ωB97M-V//ωB97X-D3(BJ) predicts that the gas-phase dissociation SbCl2(NEtMe)⁻ → SbCl2 + NEtMe⁻ (remark: not checked against measurements) has a dissociation energy D_0 of 3.27 eV.

ωB97M-V//ωB97X-D3(BJ) predicts that the gas-phase dissociation In(NH2)(NHtBu)2⁺ → In(NHtBu)2 + NH2⁺ (remark: not checked against measurements) has a dissociation energy D_0 of 6.87 eV.

ωB97M-V//ωB97X-D3(BJ) predicts that the gas-phase dissociation CrCp(OH)⁻ → Cr(OH) + Cp⁻ (remark: not checked against measurements) has a dissociation energy D_0 of 2.05 eV.

ωB97M-V//ωB97X-D3(BJ) predicts that the gas-phase dissociation W(CO)4(PMe3)⁻ → W(CO)4⁻ + PMe3 (remark: not checked against measurements) has a dissociation energy D_0 of 1.82 eV.

ωB97M-V//ωB97X-D3(BJ) gives the gas-phase dissociation MgCp(CF3)⁺ → MgCp + CF3⁺ (remark: not checked against measurements) a dissociation energy D_0 of 3.14 eV.